DFT results

B3LYP-D4/C-PCM with no outer waters gives aqueous [CrF5(H2O)]²⁻ (octahedral, quartet) a length of the shortest Cr–F bond of 1.896 Å, a longest bonded Cr–F distance of 1.926 Å and a Cr–OH2 bond length of 2.136 Å.